LaPtGa3 (space group I4mm) was studied in GGA-PBEsol (remark: without LO-TO splitting), where its ω$_{max}$(Γ) equals 224 cm^-1.
Within MACE-MPA-0 (machine-learned potential), Ga$_2$Fe$_3$ (space group R$\bar{3}$m, No. 166) (remark: without LO-TO splitting) is found to have an ω$_{max}$(Γ) of 263 cm^-1.
ZnAcPO (space group P4/nmm, No. 129) was studied in SevenNet-l3i5 (machine-learned potential) (remark: without LO-TO splitting), where its ω$_{max}$(Γ) equals 424 cm^-1.
IrTiP (space group P$\bar{6}$2m, No. 189) was studied in PET-OMat-S (machine-learned potential) (remark: without LO-TO splitting), where its ω$_{max}$(Γ) equals 419 cm^-1.
CsAgCdTe2 (space group I-4m2) was studied in GGA-PBEsol (remark: without LO-TO splitting), where its ω$_{max}$(Γ) equals 142 cm^-1.
SnW$_2$S$_4$Se$_2$ (space group Cm, No. 8) was studied in PET-MAD-S 1.6+D3(BJ) (machine-learned potential) (remark: without LO-TO splitting), where its ω$_{max}$(Γ) equals 412 cm^-1.
Within SevenNet-0 (machine-learned potential), In$_3$Sc$_2$ (space group P4/m, No. 83) (remark: without LO-TO splitting) is found to have an ω$_{max}$(Γ) of 165 cm^-1.
Zr$_8$Si (space group I4/mmm, No. 139) was studied in GGA-PBEsol (remark: without LO-TO splitting), where its ω$_{max}$(Γ) equals 264 cm^-1.
Within GGA-PBEsol, Li$_2$FrAs (space group Pmmn, No. 59) (remark: without LO-TO splitting) is found to have an ω$_{max}$(Γ) of 436 cm^-1.
ZrHf$_4$C$_2$N$_3$ (space group C2/m, No. 12) was studied in GGA-PBEsol (remark: without LO-TO splitting), where its ω$_{max}$(Γ) equals 644 cm^-1.
Within SevenNet-l3i5 (machine-learned potential), Ba2Au2Sn (space group Immm) (remark: without LO-TO splitting) is found to have an ω$_{max}$(Γ) of 73 cm^-1.
Within GGA-PBEsol, AlZn$_2$La$_3$ (space group P4/mmm, No. 123) (remark: without LO-TO splitting) is found to have an ω$_{max}$(Γ) of 205 cm^-1.
Within r²SCAN, NiFe$_2$Mn (space group P$\bar{6}$m2, No. 187) (remark: doubtful; without LO-TO splitting) is found to have an ω$_{max}$(Γ) of 265 cm^-1.
Within vdW-DF2, La2SeF2Cl2 (space group R-3m) (remark: without LO-TO splitting) is found to have an ω$_{max}$(Γ) of 296 cm^-1.
Within MACE-MPA-0 (machine-learned potential), MoW$_4$Si$_{10}$ (space group C2/m, No. 12) (remark: without LO-TO splitting) is found to have an ω$_{max}$(Γ) of 403 cm^-1.
CaHe2ZrF6 (space group Fm-3m) was studied in PET-MAD-S 1.6+D3(BJ) (machine-learned potential) (remark: without LO-TO splitting), where its ω$_{max}$(Γ) equals 580 cm^-1.
Within GGA-PBEsol, InZnRhSr (space group R3m, No. 160) (remark: without LO-TO splitting) is found to have an ω$_{max}$(Γ) of 205 cm^-1.
Within r²SCAN, Mn5Co2 (space group C2/c) (remark: without LO-TO splitting) is found to have an ω$_{max}$(Γ) of 325 cm^-1.
Sn$_2$In$_3$RhSc$_3$ (space group P$\bar{6}$2m, No. 189) was studied in GGA-PBEsol (remark: without LO-TO splitting), where its ω$_{max}$(Γ) equals 218 cm^-1.
Zn$_2$Cd$_2$MgS$_5$ (space group Imm2, No. 44) was studied in GGA-PBEsol (remark: without LO-TO splitting), where its ω$_{max}$(Γ) equals 384 cm^-1.
Within rVV10, Cd2SnBr6 (space group C2/m) (remark: without LO-TO splitting) is found to have an ω$_{max}$(Γ) of 153 cm^-1.
Within GGA-PBEsol, CoRuScP$_2$ (space group I$\bar{4}$m2, No. 119) (remark: without LO-TO splitting) is found to have an ω$_{max}$(Γ) of 521 cm^-1.
YMg$_4$Ca$_5$ (space group P4/mmm, No. 123) was studied in PET-OMat-S (machine-learned potential) (remark: without LO-TO splitting), where its ω$_{max}$(Γ) equals 200 cm^-1.
Within GGA-PBEsol, Pd$_8$Cr (space group I4/mmm, No. 139) (remark: not the ground state; without LO-TO splitting) is found to have an ω$_{max}$(Γ) of 213 cm^-1.
Within PET-OMat-S (machine-learned potential), GaNiTi$_4$N$_2$ (space group P$\bar{6}$m2, No. 187) (remark: without LO-TO splitting) is found to have an ω$_{max}$(Γ) of 585 cm^-1.
Within PET-OMat-S (machine-learned potential), TiNb$_3$Hf$_2$C$_6$ (space group C2/m, No. 12) (remark: without LO-TO splitting) is found to have an ω$_{max}$(Γ) of 686 cm^-1.
Within GGA-PBEsol, SnVS$_4$ (space group Imma, No. 74) (remark: without LO-TO splitting) is found to have an ω$_{max}$(Γ) of 346 cm^-1.
Hf3SiN (space group Cmcm) was studied in PET-MAD-S 1.6 (machine-learned potential) (remark: without LO-TO splitting), where its ω$_{max}$(Γ) equals 575 cm^-1.
Within GGA-PBEsol, Al$_2$In$_3$N$_2$P$_3$ (space group R3m, No. 160) (remark: without LO-TO splitting) is found to have an ω$_{max}$(Γ) of 684 cm^-1.
AgRhTi$_4$ (space group P4/mmm, No. 123) was studied in SevenNet-0 (machine-learned potential) (remark: without LO-TO splitting), where its ω$_{max}$(Γ) equals 245 cm^-1.
Within GGA-PBEsol, V$_2$Sr$_3$O$_8$ (space group C2, No. 5) (remark: without LO-TO splitting) is found to have an ω$_{max}$(Γ) of 886 cm^-1.
Within GGA-PBEsol, Ni$_4$PdS$_8$ (space group F$\bar{4}$3m, No. 216) (remark: without LO-TO splitting) is found to have an ω$_{max}$(Γ) of 433 cm^-1.